Calculations on monoclinic SnBiSbTe4 (space group P21/m) with rev-vdW-DF2 (remark: doubtful: the gap is so narrow that the bands may be inverted) yield a harmonic mean of the directional hole effective masses of 0.071 mₑ. With TASK, we obtain for Sc2SSe2 (space group Immm) a harmonic mean of the directional hole effective masses of 0.376 mₑ. Calculations on tetragonal Zr3SiO8 (space group I-42m) with AM05 yield a harmonic mean of the directional hole effective masses of 2.073 mₑ. With r²SCAN, we obtain for monoclinic Na6AsPS8 (space group Pm) ([001] axis strained uniaxially by +1%) (remark: doubtful) a harmonic mean of the directional hole effective masses of 5.054 mₑ. With HLE17, we obtain for trigonal H2Ca2O3 (space group P-3m1) ([11-20] axis strained uniaxially by +0.8%) (remark: doubtful) a harmonic mean of the directional hole effective masses of 2.076 mₑ. With r²SCAN, we obtain for orthorhombic Ba3CaS4 (space group Pmma) a harmonic mean of the directional hole effective masses of 0.633 mₑ and an energy difference ΔE with respect to the P4/mmm ordered configuration of -2.014 meV/atom. Calculations on In2AlN3 (space group P3m1) (+1% uniaxial strain along [0001]) with r²SCAN yield a harmonic mean of the directional hole effective masses of 0.339 mₑ. Calculations on CsH (space group Pm-3m) (+2% biaxial strain in the (111) plane) with vdW-DF-C09 yield a harmonic mean of the directional hole effective masses of 0.437 mₑ, a total energy per atom referenced to zero strain of 1.901 meV/atom and a ⟨σ∥⟩ (tension positive) of 0.579 GPa. Calculations on rhombohedral LuNi2TaO6 (space group R3) with TASK (remark: doubtful) yield a harmonic mean of the directional hole effective masses of 6.790 mₑ. With LMBJ, we obtain for monoclinic Pb2BiNbO6 (space group C2/m) a harmonic mean of the directional hole effective masses of 0.526 mₑ. With PBEsol, we obtain for monoclinic La4SeS3O4 (space group Cm) (external pressure of 6 GPa) (remark: doubtful) a harmonic mean of the directional hole effective masses of 0.833 mₑ. Calculations on C18H16Cl2N4O2S2 (space group P-1) with r2SCAN+D3(BJ) yield a harmonic mean of the directional hole effective masses of 7.728 mₑ. Calculations on triclinic C6H6AlIO2 (space group P-1) (external pressure of 2 GPa) with rVV10 (remark: doubtful) yield a harmonic mean of the directional hole effective masses of 2.390 mₑ. Calculations on CsKSnF6 (space group P312) with PBEsol+D3(BJ) (remark: doubtful: it relaxed to a cell whose proportions differ from the given one's by over 8%) yield a harmonic mean of the directional hole effective masses of 3.024 mₑ. With vdW-DF3-opt2, we obtain for monoclinic C18H8N4O2 (space group C2/m) (external pressure of 4 GPa) a harmonic mean of the directional hole effective masses of 1.571 mₑ. With PBEsol+D3(BJ), we obtain for Cu2InAlO4 (space group P2/m) (at 4.5 GPa) a harmonic mean of the directional hole effective masses of 1.043 mₑ. With SCAN+rVV10, we obtain for C3H12InN (space group R3m) (remark: doubtful: it relaxed to a cell whose proportions differ from the given one's by over 8%) a harmonic mean of the directional hole effective masses of 1.716 mₑ. With r2SCAN+rVV10, we obtain for monoclinic GeC2O4 (space group C2/c) (remark: doubtful) a harmonic mean of the directional hole effective masses of 1.755 mₑ. With LDA, we obtain for Cs3TaSe4 (space group I-42m) a harmonic mean of the directional hole effective masses of 2.073 mₑ. Calculations on Cs3RbLi2BiAs (space group P3m1) with r²SCAN yield a harmonic mean of the directional hole effective masses of 0.474 mₑ. Calculations on Al5InP2As4 (space group P3m1) with PBEsol yield a harmonic mean of the directional hole effective masses of 0.268 mₑ and a median photon energy of the optical transitions of 4.239 eV. Calculations on monoclinic Cd4GeSiO8 (space group P2/m) with r²SCAN (remark: doubtful) yield a harmonic mean of the directional hole effective masses of 2.648 mₑ. Calculations on BaSb2O6 (space group C2/c) with r²SCAN yield a harmonic mean of the directional hole effective masses of 2.013 mₑ. With rVV10, we obtain for monoclinic C12H8AuN5O3 (space group C2) (remark: doubtful) a harmonic mean of the directional hole effective masses of 2.459 mₑ. With vdW-DF2, we obtain for orthorhombic K2TlBr3 (space group Immm) (remark: doubtful) a harmonic mean of the directional hole effective masses of 1.101 mₑ. Calculations on tetragonal NaNbWO6 (space group P-421m) (-1% (001) biaxial strain) with GLLB-SC yield a harmonic mean of the directional hole effective masses of 4.085 mₑ. Calculations on In5P2As2Sb (space group C2) with r²SCAN yield a harmonic mean of the directional hole effective masses of 0.074 mₑ, a shear modulus (VRH average) of 29.58 GPa, an aggregate Young's modulus Y (VRH) of 75.89 GPa, a νH of 0.283 and a Vickers hardness predicted by an empirical model of 4.467 GPa. Calculations on Sr2SiS4 (space group P21/m) with r²SCAN (remark: doubtful) yield a harmonic mean of the directional hole effective masses of 0.950 mₑ. With PBEsol, we obtain for Sc6S2OSe6 (space group Imm2) (remark: doubtful) a harmonic mean of the directional hole effective masses of 3.902 mₑ. Calculations on C24H18NPS (space group P-1) (at 1 GPa) with r2SCAN+D3(BJ) yield a harmonic mean of the directional hole effective masses of 3.836 mₑ. With r²SCAN, we obtain for Al8P5Sb3 (space group Amm2) a harmonic mean of the directional hole effective masses of 0.358 mₑ, a shear modulus (VRH average) of 42.54 GPa, an aggregate Young's modulus Y (VRH) of 107.2 GPa, a νH of 0.260 and a Vickers hardness predicted by an empirical model of 6.424 GPa. Calculations on cubic silane (SiH4) (space group I-43m) ((111) plane strained biaxially by -2.4%, remaining dimensions unchanged) with optPBE-vdW (remark: doubtful) yield a harmonic mean of the directional hole effective masses of 1.425 mₑ.